DFT results

| Formula | Case | Method | Remark | Total energy with respect to AbbA BcA stacking [meV per unit cell] | Interlayer distance between facing atomic planes [Å] |
|---|---|---|---|---|---|
| parallel bilayer of CdCl2 on GaSe in AbbA AbC stacking | sites lettered from the bottom, anions in capitals, strained to a common lattice | rev-vdW-DF2 | not checked against measurements; sensitive to the choice of valence shells | 58.36 | 3.738 |